Calculated properties

- monoclinic Sr3PdCu (P2_1/m), (010) face, 8.3 Å thin film: DFT-HSE06 electron work function 2.62 eV